Simulation summary

Zr2RhNiCu2In2 (P-4m2), v_Rh (q = 0), 32-atom simulation cell
functional: r²SCAN
mean radial displacement of the defect's first coordination shell (positive outward): -0.044 angstrom
largest displacement magnitude among host-lattice atoms: 0.060 angstrom

Hf4CuGa (P4/mcc), neutral Cu vacancy, 24-atom cell
functional: r²SCAN
mean radial displacement of the defect's first coordination shell (positive outward): -0.004 angstrom
largest displacement magnitude among host-lattice atoms: 0.080 angstrom

La2Cu2Ga (C2/m), neutral Ga-on-Cu antisite, 35-atom cell
functional: r²SCAN
mean radial displacement of the defect's first coordination shell (positive outward): 0.029 angstrom
largest displacement magnitude among host-lattice atoms: 0.098 angstrom

Y2Ru3Cu (R-3m), Y_Cu (q = 0), 24-atom simulation cell
functional: r²SCAN
mean radial displacement of the defect's first coordination shell (positive outward): 0.083 angstrom
largest displacement magnitude among host-lattice atoms: 0.119 angstrom

Sr2Zn3Ga5 (P-4m2), v_Zn (q = 0) (5-fold site), 30-atom simulation cell
functional: r²SCAN
mean radial displacement of the defect's first coordination shell (positive outward): -0.128 angstrom
largest displacement magnitude among host-lattice atoms: 0.188 angstrom

ordered Ge0.6Si0.4 (I-4m2), v_Si (q = 0) (site 1 of 2), 30-atom simulation cell
functional: r²SCAN
mean radial displacement of the defect's first coordination shell (positive outward): -0.150 angstrom
largest displacement magnitude among host-lattice atoms: 0.194 angstrom

Zr3TiMoC5 (Cm), neutral C vacancy (site 3 of 5), 30-atom cell
functional: PBEsol
mean radial displacement of the defect's first coordination shell (positive outward): 0.122 angstrom
largest displacement magnitude among host-lattice atoms: 0.158 angstrom

HfCu8In3 (P1), v_In (q = 0) (next to 12 Cu, 3 Hf and 1 In), 36-atom simulation cell
functional: r²SCAN
mean radial displacement of the defect's first coordination shell (positive outward): -0.075 angstrom
largest displacement magnitude among host-lattice atoms: 0.624 angstrom

Cu2HfBr6 (R-3), v_Hf (q = 0), 36-atom simulation cell
functional: r2SCAN+D3(BJ)
mean radial displacement of the defect's first coordination shell (positive outward): 0.079 angstrom
largest displacement magnitude among host-lattice atoms: 1.210 angstrom

AuSnSb (P3m1), v_Sb (q = 0), 27-atom simulation cell
functional: r²SCAN
mean radial displacement of the defect's first coordination shell (positive outward): 0.015 angstrom
largest displacement magnitude among host-lattice atoms: 0.129 angstrom

W3MoS6Te2 (P-6m2), v_S (q = 0) (site 3 of 3), 36-atom simulation cell
functional: rev-vdW-DF2
mean radial displacement of the defect's first coordination shell (positive outward): 0.021 angstrom
largest displacement magnitude among host-lattice atoms: 0.103 angstrom

SbSBr (Pnma), S_Sb (q = 0), 24-atom simulation cell
functional: r2SCAN+D3(BJ)
mean radial displacement of the defect's first coordination shell (positive outward): 0.032 angstrom
largest displacement magnitude among host-lattice atoms: 0.295 angstrom

RuIn2BiO8 (Cmmm), Ru_In (q = 0), 24-atom simulation cell
functional: r²SCAN
mean radial displacement of the defect's first coordination shell (positive outward): -0.163 angstrom
largest displacement magnitude among host-lattice atoms: 0.195 angstrom

C40 CrSi2, v_Cr (q = 0), 27-atom simulation cell
functional: r²SCAN
mean radial displacement of the defect's first coordination shell (positive outward): -0.030 angstrom
largest displacement magnitude among host-lattice atoms: 0.074 angstrom

MgCoNi2C (P4/mmm), neutral Ni vacancy, 30-atom cell
functional: PBEsol
mean radial displacement of the defect's first coordination shell (positive outward): -0.106 angstrom
largest displacement magnitude among host-lattice atoms: 0.214 angstrom

WMo3Ge5Si3 (P4mm), neutral Ge-on-Si antisite (next to 1 Ge, 1 Mo, 4 Si and 4 W), 48-atom cell
functional: r²SCAN
mean radial displacement of the defect's first coordination shell (positive outward): 0.026 angstrom
largest displacement magnitude among host-lattice atoms: 0.034 angstrom

Y2Pt3PdGa2 (P3m1), neutral Pt vacancy (next to 3 Ga, 4 Pt and 4 Y), 32-atom cell
functional: r²SCAN
mean radial displacement of the defect's first coordination shell (positive outward): -0.013 angstrom
largest displacement magnitude among host-lattice atoms: 0.138 angstrom

Pt9ZnSn2 (P4/mmm), v_Pt (q = 0) (site 3 of 4), 24-atom simulation cell
functional: r²SCAN
mean radial displacement of the defect's first coordination shell (positive outward): -0.027 angstrom
largest displacement magnitude among host-lattice atoms: 0.051 angstrom

Na2HgBr4 (Cmmm), v_Br (q = 0) (5-fold site), 28-atom simulation cell
functional: r²SCAN
mean radial displacement of the defect's first coordination shell (positive outward): 0.134 angstrom
largest displacement magnitude among host-lattice atoms: 0.216 angstrom

Mg2BiO4 (I41/amd), v_O (q = 0), 28-atom simulation cell
functional: r²SCAN
mean radial displacement of the defect's first coordination shell (positive outward): 0.123 angstrom
largest displacement magnitude among host-lattice atoms: 0.235 angstrom

Sc2Au3In (P-3m1), neutral Au-on-In antisite, 36-atom cell
functional: r²SCAN
mean radial displacement of the defect's first coordination shell (positive outward): -0.015 angstrom
largest displacement magnitude among host-lattice atoms: 0.158 angstrom

Co2PtNi (P4/mmm), neutral Co-on-Ni antisite, 32-atom cell
functional: r²SCAN
mean radial displacement of the defect's first coordination shell (positive outward): -0.004 angstrom
largest displacement magnitude among host-lattice atoms: 0.020 angstrom

Cu2ZnSnS4 (P-42c), S_Sn (q = 0), 32-atom simulation cell
functional: r²SCAN
mean radial displacement of the defect's first coordination shell (positive outward): 0.023 angstrom
largest displacement magnitude among host-lattice atoms: 0.206 angstrom

Mg2ZnN2 (C2/m), Mg_Zn (q = 0), 40-atom simulation cell
functional: r²SCAN
mean radial displacement of the defect's first coordination shell (positive outward): 0.023 angstrom
largest displacement magnitude among host-lattice atoms: 0.054 angstrom

Sr3Ca3As4P2 (P-62m), As_P (q = 0), 36-atom simulation cell
functional: r²SCAN
mean radial displacement of the defect's first coordination shell (positive outward): 0.055 angstrom
largest displacement magnitude among host-lattice atoms: 0.055 angstrom

LaAgAl4Ge2 (R-3m), v_Ge (q = 0), 32-atom simulation cell
functional: r²SCAN
mean radial displacement of the defect's first coordination shell (positive outward): -0.219 angstrom
largest displacement magnitude among host-lattice atoms: 0.598 angstrom

InGa2Al3P6 (P-4m2), Ga_Al (q = 0) (site 1 of 2), 24-atom simulation cell
functional: r²SCAN
mean radial displacement of the defect's first coordination shell (positive outward): -0.001 angstrom
largest displacement magnitude among host-lattice atoms: 0.003 angstrom

In3AlN4 (Pmm2), neutral N vacancy (next to 4 In), 32-atom cell
functional: r²SCAN
mean radial displacement of the defect's first coordination shell (positive outward): -0.083 angstrom
largest displacement magnitude among host-lattice atoms: 0.106 angstrom

H2MnAsO5 (C2/c), v_H (q = 0), 36-atom simulation cell
functional: PBEsol
remark: not the ground state
mean radial displacement of the defect's first coordination shell (positive outward): 0.303 angstrom
largest displacement magnitude among host-lattice atoms: 0.445 angstrom

Sr2AgGa3Ge4 (P-4m2), Ag_Ga (q = 0) (5-fold site), 30-atom simulation cell
functional: r²SCAN
mean radial displacement of the defect's first coordination shell (positive outward): 0.031 angstrom
largest displacement magnitude among host-lattice atoms: 0.079 angstrom

Au8Ga2Sb (P-1), Ga_Au (q = 0) (11-fold site), 33-atom simulation cell
functional: PBEsol
mean radial displacement of the defect's first coordination shell (positive outward): -0.015 angstrom
largest displacement magnitude among host-lattice atoms: 0.230 angstrom

Rh3Co (P63/mmc), neutral Rh-on-Co antisite, 24-atom cell
functional: r²SCAN
mean radial displacement of the defect's first coordination shell (positive outward): 0.021 angstrom
largest displacement magnitude among host-lattice atoms: 0.023 angstrom